DFT results

Formula & Space group & System & Functional & Remark & Result \\
\hline
bare Ta(110) & - & F atom (in C4F2; bonded to C; F-C 1.35 Å) of reacted hexafluorobutadiene (split into 4 × F (on Ta) and C4F2 (on Ta)), coverage 0.81 per nm² & RPBE ΔSCF on r2SCAN+rVV10 geometries & not checked against measurements; other products may be lower & ΔE$_B$(F 1s) + Φ(adsorbate-free surface), relative to gaseous C$_4$F$_6$ F bonded to C at 1.35 Å -2.95 eV \\
water-induced Si–O bond scission in aqueous SiF$_3$-OSi(OH)$_3$ (a molecular model of SiO$_2$) & - & associative route in pure H₂O, 2 explicit waters in addition to the reactants & LC-ωPBE-D3(BJ)/SMD//B3LYP-D4 & this method missed its lab check & Gibbs free energy of activation ΔG‡ at 25 °C for the greatest climb from the reactants or any previously reached minimum 38.3 kJ/mol; log₁₀(k$_{TST}$/s⁻¹) per bond (pure H₂O, 25 °C) 6.1 \\
Al(N(CH3)2)3 adsorbed on Al-terminated RuAl(100) precovered with 11.2 F per nm² & - & simulation cell of 1.61 nm² in the surface plane & r2SCAN+rVV10//rev-vdW-DF2 & the same calculation in rev-vdW-DF2 missed its lab check on clean surfaces; the layer rearranges into a higher form than its reference, and a lower one may exist; the search may have missed a lower arrangement of the layer & chemisorption or physisorption energy (negative if bound) -3.62 eV \\
Ta2C & P-3m1 & B trapped at a vacancy of Ta, B next to 1 C and 4 Ta, including the vacancy's formation, B taken from B2H6 with release of H2, removed Ta referred to the pure element & r2SCAN+rVV10 on rescaled r2SCAN geometries & not checked against measurements & energy of solution ΔE$_{sol}$ (ZPE not included) 4.44 eV; solution energy including r2SCAN zero-point energy 4.08 eV \\
clean Ru(0001) & - & band of the bend of CH bonded to two C and Ru (mixed with the C-C stretch of CH bonded to two C and Ru; the highest in wavenumber of 7 such; one mode per cell) at the reacting site after the step C5H5* → C5H4* + H* (earlier: Cp is adsorbed alone), lateral cell size 1.0 nm² & rev-vdW-DF2 & not checked against measurements; the product may have lower forms & infrared intensity I$_⊥$ (per cell, field perpendicular to the surface plane) 0.0 km/mol \\
the reaction W(CH3)* → W* + CH3* on Si-terminated tetragonal WSi2(112) precovered with 4.8 CH per nm² & - & 1.24 nm² cell & optB88-vdW//rev-vdW-DF2 & the same calculation in rev-vdW-DF2 missed its lab check on clean surfaces' barriers; the layer rearranges into a higher form than its reference, and a lower one may exist; the surface itself rearranges; only an estimate, as no saddle converged & reverse activation barrier from the separately adsorbed products 1.44 eV \\
aqueous-phase reaction of HF$_2$⁻ and NH$_4$⁺ with the silicon cluster model SiHF$_2$-SiH$_3$ that breaks the Si–Si bond & - & associative mechanism, 3 additional explicit waters, preformed etchant complex at 1 mol/L & ωB97M-V/C-PCM//B3LYP-D4 & this method missed its lab check; the change with temperature is unreliable & log₁₀(k$_{TST}$/s⁻¹) per bond (80 °C, [preassociated etchant] = 1 M) 0.0 \\
In-Zn-O in the amorphous phase (In:Zn at. ratio 1:5) & - & Zn atom (bonded to 4 O; 2.82 Å from the defect) at an O vacancy with one H 2.3 Å away (charge -1; as H on metal; the missing O was bonded to 1 In and 4 Zn; the metals nearest to the vacant site are Zn at 1.5 Å, Zn at 1.7 Å, Zn at 2.0 Å, Zn at 2.4 Å and In at 2.4 Å) & r2SCAN & not checked against measurements; a learned potential made the glass; it may ionize in a larger cell; metals trap two of the electrons, and in HSE06 such forms are almost never as stable as charge +1; without the cell's charged background, about 0.2 eV higher per unit of positive charge; with the core hole its sign may differ & Zn 1s binding energy shift without final-state effects, relative to the Zn average in the defect-free film -0.12 eV; initial-state Zn 1s core-level shift (CLS) from the same atom's binding energy in the pristine structure -0.14 eV \\
amorphous In-Ga oxide (In:Ga = 1:5) & - & O atom (of a hydroxyl; neighbours Ga at 1.89 Å (which has 4 O), Ga at 1.90 Å (4 O); H at 1.018 Å; 1.02 Å from the defect) at interstitial H (charge +1; as a hydroxyl; nearest metals Ga at 2.3 Å, Ga at 2.5 Å, Ga at 2.6 Å, Ga at 3.0 Å and Ga at 3.2 Å) & HSE06 on r2SCAN geometries & such values missed their lab check; a learned potential made the glass & NQCC C_Q for ¹⁷O 6.64 MHz; asymmetry parameter η of the electric field gradient tensor 0.29 \\
HfO2 & Pca21 & Si on Hf's site next to interstitial H, charge 0, spin 1/2, about C1 symmetry, nucleus: O with 1 H at 1.00 Å and 3 Hf at 2.16 to 2.26 Å, 2.8 Å from the atom with the most spin & HSE06 & this charge is never the stable one; the electron may be partly the host's own & isotropic ¹⁷O HFCC -66.2 MHz; ¹⁷O anisotropic HFCC A$_{aniso}$ (A∥ = A$_{iso}$ + 2A_aniso) -15.7 MHz; C$_Q$(¹⁷O) -5.41 MHz; η$_Q$ 0.30; spin density integrated over the atom's Voronoi cell 0.087 electrons; spin-up minus spin-down s occupation in the atom's PAW sphere 0.008 electrons \\
AlGaSb$_2$ & P$\bar{4}$m2 & Li in an interstitial position (Li$_{i}$), atomically ordered alloy, each species in equilibrium with its pure elemental phase & r2SCAN+rVV10 with HSE06 band edges & a lower state may be missing; not checked against measurements & formation energy with the Fermi level at midgap -0.47 eV; q minimizing the formation energy E$_f$(q) at E$_F$ = E$_g$/2 above the VBM 1 e \\
a bilayer of ZrSSe (Se-Zr-S from the bottom) on HfSe2 sliding from AbC AbC to AbC BcA stacking & - & sites lettered from the bottom, anions in capitals, strained to a common lattice & r2SCAN+rVV10 & not checked against measurements & a 3.741 Å; biaxial strain in the HfSe$_2$ layer -0.20 %; biaxial strain in the ZrSSe layer (Se-Zr-S from the bottom) 0.21 %; magnitude of the dipole-induced potential step across an isolated ZrSSe layer on this lattice 0.076 V; change in electrostatic potential difference across the slab (vacuum above minus vacuum below) 19.8 mV; switchable vertical polarization in 2D (half the absolute difference in areal dipole density between the two states) 0.088 pC/m \\